{"compound": "free-standing (001) slab of polar orthorhombic (Pca21) HfO₂ with 8 cation layers", "system": "polar c axis, 2 H₂O adsorbed on each surface per 26 Å² cell, surfaces labeled by the as-cut polarization", "method": "PBEsol on r²SCAN+rVV10 geometries", "remark": "not checked against measurements", "energy of the crystal that it was cut from relative to the bulk monoclinic (P21/c) phase [meV per cation]": 60.0}
{"compound": "free-standing (001) slab of polar orthorhombic (Pca21) Hf₀.₅Zr₀.₅O₂ with 7 cation layers", "system": "bulk P ∥ c, alternating Hf/Zr planes, unpassivated, faces labeled by P as cut", "method": "r²SCAN+rVV10", "remark": "not checked against measurements", "energy of the crystal that it was cut from relative to the bulk monoclinic (P21/c) phase [meV per cation]": 39.3}
{"compound": "free-standing (111) slab of polar orthorhombic (Pca21) ZrO₂ with 5 cation layers", "system": "polar c axis, 1 O adsorbed as peroxide per 46 Å² cell on each surface", "method": "r²SCAN on r²SCAN+rVV10 geometries", "remark": "not checked against measurements", "energy of the crystal that it was cut from relative to the bulk monoclinic (P21/c) phase [meV per cation]": 50.0}